| Compound | Symmetry | Case | Theory | Remark | Result |
|---|---|---|---|---|---|
| AlNi$_{4}$U | F$\bar{4}$3m | biaxial ε$_{∥}$ = +2%, (001) plane | PBEsol | doubtful: the average over energy may be far from the value at the Fermi level itself, and can even change the other way | density of electronic states g(E) within roughly 0.2 eV on either side of the Fermi level 1.502 states/eV per atom |
| C$_{2}$GaKO$_{6}$ | R$\bar{3}$ | - | HSE06 | - | E$_{onset}$ (α = 10 μm⁻¹) 6.872 eV; optical reflectance for 589 nm light 5.519 %; real part of the complex refractive index at 589 nm 1.614; k at 589 nm 0.000; real part of the complex refractive index at 193 nm 1.892; k at 193 nm 0.002 |